Computed values

Formula & Symmetry & Method & DOS within ~0.2 eV of E$_F$ [states/eV per atom] \\
\hline
LaFe$_2$P$_2$ & #139 & RPBE & 0.754 \\